Li2InGa (space group F-43m) / GGA-PBE / magnetic moment per atom 0.00 Bohr magnetons per atom
RaPoO3 (space group Pm-3m) / r2SCAN+rVV10 / magnetic moment per atom 0.00 Bohr magnetons per atom
Au2HfIn (space group Fm-3m) / r²SCAN / magnetic moment per atom 0.00 Bohr magnetons per atom
ScNiPd4H4 (space group Cmmm) / r²SCAN / magnetic moment per atom 0.00 Bohr magnetons per atom
tungsten(VI) iodide (WI6) (space group R-3) / r2SCAN+rVV10 / magnetic moment per atom 0.00 Bohr magnetons per atom
Na2Tl2OBr2 (space group I4/mmm) / rev-vdW-DF2 / magnetic moment per atom 0.00 Bohr magnetons per atom
LuInF6 (space group R-3) / r²SCAN / magnetic moment per atom 0.00 Bohr magnetons per atom
Ca2ScAsO6 (space group I4/m) / r²SCAN / magnetic moment per atom 0.00 Bohr magnetons per atom
potassium tetratitanate (K2Ti4O9) (space group C2/m) / r²SCAN / magnetic moment per atom 0.00 Bohr magnetons per atom
Th2Sb2AsS (space group P4mm) / GGA-PBEsol / magnetic moment per atom 0.00 Bohr magnetons per atom
CaPtO3 (space group Cmcm) / r²SCAN / magnetic moment per atom 0.00 Bohr magnetons per atom
TcIrB4 (space group Pmm2) / r2SCAN+rVV10 / magnetic moment per atom 0.00 Bohr magnetons per atom